| formula | space group | system | method | remark | result |
|---|---|---|---|---|---|
| W | Im-3m | ordered alloy with Bi substituting for 1 of 16 W atoms, neutral W15Bi cell of symmetry Pm-3m, in tension along [100], other stresses relaxed | r²SCAN | not checked against measurements; earlier instabilities weren't tested | ideal tensile strength σ_ideal at the first Cauchy stress maximum 23.2 GPa; ε_eng at peak tensile stress 15 %; relative change in theoretical tensile strength σth vs. the pure host -28.3 % |
| a-In-Zn-O (cation ratio In:Zn = 2:1) | - | In atom (bonded to 5 O; to 6 O without the defect; 2.47 Å from the defect) at interstitial H (charge -1; as a hydroxyl; nearest metals In at 2.4 Å, In at 2.5 Å, In at 2.6 Å, Zn at 2.6 Å and In at 2.9 Å) | r²SCAN | such values missed their lab check, which had only other elements; a learned potential made the glass; the structure isn't a minimum in HSE06; it may ionize in a larger cell; metals trap two of the electrons, and in HSE06 such forms are almost never as stable as charge +1; includes a lasting rearrangement of the glass | indium-115 quadrupolar coupling C_Q 215 MHz; asymmetry parameter of the nuclear quadrupole interaction 0.70 |
| added Ta atom in a-SiO2 | - | charge +1, mean over cells | r²SCAN | a learned potential made the glass | Bader atomic charge of Ta at the migration starting point 2.20 e; M_tot (initial state of migration) 0.5 μB; NN distance of Ta (initial state, IS, of the migration path) 1.87 Å; strain energy of the glass in the initial state of migration 11.95 eV |
| the gas-phase ligand exchange Rh(Me-amd)(CO)2 + Al(CH3)3 → Rh(CH3)(CO)2 + Al(Me-amd)(CH3)2 | - | Me-amd: N,N'-dimethylacetamidinate | ωB97X-D3(BJ) | - | distance between the Rh and N atoms of the reacting bond in the first reactant 2.07 Å; MBO(Rh–N) for the reacting bond in the first reactant 0.93; Hirshfeld partial charge on the Rh atom of the first reactant 0.22 e; length of the reacting Al–C bond in the second reactant 1.96 Å; Mayer bond order of the reacting Al-C bond in the second reactant 1.05; Hirshfeld partial charge on the Al atom of the second reactant 0.59 e |
| HfO2 | Pca21 | N on O's site next to Zr on Hf's site, charge +1, at a 3-fold site of O, C1 symmetry, atom: the defect's N, with 1 O, 3 Hf and 1 Zr as neighbours | r²SCAN | the structure may be metastable in r2SCAN | largest eigenvalue of the on-site force-constant matrix (all other atoms held fixed) 24.0 eV/Å²; self-force constant along the middle principal axis with the rest of the lattice frozen 15.8 eV/Å²; on-site IFC (softest axis, other atoms fixed) 9.55 eV/Å² |
| sinoite (Si2N2O) | - | vanadium substitutional on silicon, charge 0, spin 1/2, about C1 symmetry, nucleus: V with 1 O at 1.75 Å and 3 N at 1.84 to 1.85 Å, part of the defect and with the most spin | HSE | transition-metal guests' couplings missed their lab check; the orbital term is left out, and may be large | vanadium-51 axial hyperfine parameter b (with A∥ = a + 2b) -92.8 MHz |
| amorphous In-Zn oxide (In:Zn = 5:1) | - | O atom (bonded to 3 In and 1 Zn; 2.59 Å from the defect) at an O vacancy holding two H (charge 0; as two H on metals; the missing O was bonded to 2 In and 1 Zn; nearest metals Zn at 2.0 Å, In at 2.2 Å, In at 2.5 Å, Zn at 2.7 Å and In at 3.5 Å) | r²SCAN | such values missed their lab check; a learned potential made the glass; includes a lasting rearrangement of the glass; the sign means little, as η is near 1 | NQCC C_Q for ¹⁷O -0.69 MHz; asymmetry parameter of the nuclear quadrupole interaction 0.96 |
| α-cristobalite SiO2(101) with 4.9 single silanols per nm² | - | band of the Si-O stretch of OH bonded to Ru and Si (mixed with the bend of CH bonded to two C and Ru; one mode per cell) at the reacting site after the step O-H* + RuCp2 → O-Ru(C5H5)* + CpH, 1.6 nm² cell | r2SCAN+rVV10 | not checked against measurements; the product may have lower forms | IIR per cell (E ⊥ surface) 66 km/mol |
| amorphous 1:3:6 indium-gallium-zinc oxide | - | O atom (bonded to 1 In and 3 Zn; 2.58 Å from the defect) at interstitial H (charge -1; as H on metal; nearest metals Zn at 1.7 Å, Zn at 1.8 Å, Zn at 1.9 Å, Zn at 2.4 Å and Ga at 3.1 Å) | HSE06 on r2SCAN geometries | such values missed their lab check; a learned potential made the glass; usually not the lowest form at this charge; includes a lasting rearrangement of the glass | NQCC C_Q for ¹⁷O 2.43 MHz |
| one W interstitial in phosphorus-doped silica glass with one P per eight Si | - | Fermi level at mid-gap | r2SCAN+rVV10 on r2SCAN geometries | not checked against measurements; the glass is a bond-switching model; no lower charge was tried | lowest-energy charge state 0.00 e |
| reaction AlH(CH3)2I* → AlH(CH3)I* + CH3* on Al/Cu-terminated η2-CuAl(001) (axes b < c < a) | - | - | r2SCAN+rVV10//rev-vdW-DF2 | this method puts whole depositions too far uphill | reaction energy relative to isolated adsorbed species, without coadsorbate interactions -0.46 eV |
| hexagonal Si | P63/mmc | hexagonal-diamond structure, in shear on (0001) along [1-100], other stresses relaxed | r²SCAN | - | lowest phonon frequency on a small supercell's q-grid at shear strain γ = 24.5% (zone-center acoustic modes omitted, negative for an unstable mode) 1.95 THz |
| bilayer of GaSe-type Ga2SeTe (Se-Ga-Ga-Te from the bottom) on SnSe2 sliding from AbC AbbA to AbC BccB stacking | - | sites lettered from the bottom, anions in capitals, strained to a common lattice | DFT-LDA | not checked against measurements; rough, as the gap is nearly or fully closed | change in the vacuum-to-vacuum electric potential difference, top minus bottom 66.3 mV; 2D switchable OOP polarization (half the absolute change in dipole moment per area) 0.294 pC/m; interlayer sliding barrier for sliding away from AbC AbbA stacking 29.00 meV per unit cell; area-normalized sliding barrier for sliding away from AbC AbbA stacking 2.296 meV/Å²; energy barrier to sliding out of AbC BccB stacking 15.04 meV per unit cell; peak interlayer shear stress (out of AbC AbbA stacking) 495 MPa |
| intermediate of the gas-phase ligand exchange Ti(N(CH3)2)2Cl2 + BH3 → TiH(N(CH3)2)Cl2 + BH2N(CH3)2 | - | singlet, with both the old and the new bonds | ωB97X-D3(BJ) | - | relative entropy at 298 K and 1 bar (vs. separated reactants) -190.2 J/(mol K); bond length d_Ti–B of the additional bond between the two reacting species 2.22 Å; order of the additional titanium-boron bond between the two reacting species from Mayer analysis 0.40; bond length d_Ti–H of the additional bond between the two reacting species 2.02 Å; order of the additional titanium-hydrogen bond between the two reacting species from Mayer analysis 0.21; Hirshfeld charge of the first reactant fragment 0.14 e |
| a-Ga-Zn-O (cation ratio Ga:Zn = 1:1) | - | O atom (bonded to 1 Ga and 3 Zn; 3.24 Å from the defect) at an O vacancy with one H 2.2 Å away (charge -1; as H on metal; the missing O was bonded to 1 Ga and 3 Zn; the metals nearest to the vacant site are Zn at 1.5 Å, Zn at 1.9 Å, Zn at 2.1 Å, Ga at 2.3 Å and Ga at 3.4 Å) | LAK on r2SCAN geometries | such values missed their lab check; a learned potential made the glass; the structure isn't a minimum in HSE06; metals trap two of the electrons | NQCC C_Q for ¹⁷O -3.45 MHz |
| Si/Ti-terminated Ti5Si3(0001) with adsorbed cyclo-CH2CH2CHCHCH | - | - | r2SCAN+rVV10//rev-vdW-DF2 | the same calculation in rev-vdW-DF2 missed its lab check; run without spin, with rev-vdW-DF2's change with spin added; the program warned about an electronic state | energy of formation from CH4(g) and H2(g) 3.85 eV |